Calculations on CaPt₂Al₃ (P6/mmm) with PBE yield a volume of 18.2 Å³ per atom.
Calculations on La4N2S3 (Pnnm) with DD-r2SCANH with spin-orbit coupling yield an excess of the least direct gap over the band gap by DD-r2SCANH of 0.59 eV.
Calculations on LaCrS₃ (Pnma) with PBE yield a largest atomic moment of 2.57 μB, a magnetisation of 0.00 T and a lead of parallel spins over the best other order of -10 meV per magnetic atom.
Calculations on SrBe₄O₅ (C2/c) with r2SCANh yield a net moment of 0.00 μB per atom.
With r2SCAN, we obtain for Li3Be2V2F13 (P312) a calculated band gap of 1.14 eV.
Calculations on Ni₂MnTeO₆ (R3) with r2SCAN+U yield an energy of formation of -1.43 eV per atom.
Calculations on Hg₃CdCl₄ (C2/m) with r2SCAN+D4 yield a density of 6.51 g/cm³ and an energy above competing phases of 86 meV/atom.
Calculations on cubic sodium perchlorate with HSE06 yield a calculated least direct gap of 6.33 eV.
With r2SCAN, we obtain for RbBa₂Nb₃O₁₀ (Amm2) a calculated band gap of 1.93 eV.
Calculations on LiTlF₄ (I4₁/a) with HSE06 yield a calculated band gap of 4.56 eV.
With PBEsol against the same mixture, we obtain for ferric titanate (Cmcm) (compare: mixture) an energy in PBEsol above the mixture of its competing phases of 66 meV per atom.
With HSE06, we obtain for Rb₃P₂Br₉ (P3̄m1) a calculated least direct gap of 2.04 eV.
With r2SCAN+rVV10, we obtain for Th₃Pt₃Sb₄ (P3m1) a density of 10.42 g/cm³, an energy above competing phases of 506 meV/atom, a cohesive energy of 5.62 eV/atom and a states at Fermi level of 0.28 per eV per atom.
With r2SCAN, we obtain for FeCo₃Rh₄ (Im3̄m) a net moment of 1.78 μB per atom.
With r2SCAN, we obtain for ScZnGa (P6₃/mmc) an energy of formation of -0.58 eV per atom.
With r2SCAN, we obtain for Mg2InSbN4 (Pmn21) a net moment of 0.00 μB per atom.